Calculated properties

At the harmonic transition-state theory on optB88-vdW//rev-vdW-DF2 level, the reaction Mo(PhEt)2* → Mo(cyclo[C(CHCH3)CHCHCHCHCH])(PhEt)* + H* on Mo(110) precovered with 0.6 PhEt per nm² (1.75 nm² cell, PhEt: ethylbenzene) (remark: the same calculation in rev-vdW-DF2 missed its lab check on clean surfaces' barriers; may be too fast, as any rise to the separated fragments isn't counted) shows a log10 k_f(200 °C) in s⁻¹ of 9.9, a log10 k_f(300 °C) in s⁻¹ of 10.5 and a log10 k_f(400 °C) in s⁻¹ of 11.0. According to harmonic transition-state theory on r2SCAN+rVV10//rev-vdW-DF2, the reaction CH3OH* → CH3* + OH* on Ru(0001) precovered with 1.3 dmbd per nm² (1.59 nm² cell, dmbd: 2,3-dimethylbutadiene) (remark: the same calculation in rev-vdW-DF2 missed its lab check on clean surfaces' barriers; only an estimate, as no saddle converged) has a log10 k_f(200 °C) in s⁻¹ of 1.4, a log10 k_f(300 °C) in s⁻¹ of 3.4, a log10 k_f(400 °C) in s⁻¹ of 4.8, a log10(k_rev/s⁻¹) at 300 °C, per site at unit coverages of -5.8 and a log10 of the reactive sticking coefficient at 300 °C, neglecting site blocking by the layer of -6.3. At the harmonic transition-state theory on RPBE//rev-vdW-DF2 level, RuF5(ads) → RuF4(ads) + F(ads) on Al-terminated RuAl(100) at an F precoverage of 11.2 nm⁻² (1.07 nm² cell) (remark: the surface itself rearranges; the layer rearranges into a higher form than its reference, and a lower one may exist) shows a log10 k_f(200 °C) in s⁻¹ of 5.8, a log10 k_f(300 °C) in s⁻¹ of 7.1, a log10 k_f(400 °C) in s⁻¹ of 8.0 and a log10(k_rev/s⁻¹) at 300 °C, per site at unit coverages of -2.0. At the harmonic transition-state theory on r2SCAN+rVV10//rev-vdW-DF2 level, the dissociation of adsorbed Rh(CH3C(O)CHC(CH2)O)(acac) into Rh(acac)* and CH3C(O)CHC(CH2)O* on Rh(100) (acac: acetylacetonate) (remark: the same calculation in rev-vdW-DF2 missed its lab check on barriers; DFT didn't follow the whole path) shows a log10 k_f(200 °C) in s⁻¹ of 0.4, a log10 k_f(300 °C) in s⁻¹ of 2.7, a log10 k_f(400 °C) in s⁻¹ of 4.4 and a log10(k_rev/s⁻¹) at 300 °C, per site at unit coverages of -0.1.